First-principles data

formula  space group  method  average distance from the Ta site to its 7 nearest neighbors [Å]
TiTaHf₂O₈  Pm  PBEsol  2.070